* zinc-blende gallium(III) arsenide (F-43m), Na_Ga defect, charge -1, spin 1/2, about C3v symmetry, nucleus: As with 4 Ga at 2.45 to 2.46 Å, 3.59 Å from the atom with the most spin, mean of 3 alike: HSE06 (remark: the isotropic part lacks core polarization; in a test radical the isotropic part was over 25% off the all-electron value) Fermi contact hyperfine constant of ⁷⁵As 32.5 MHz, ⁷⁵As anisotropic hyperfine constant b (A∥ = a + 2b) 18.9 MHz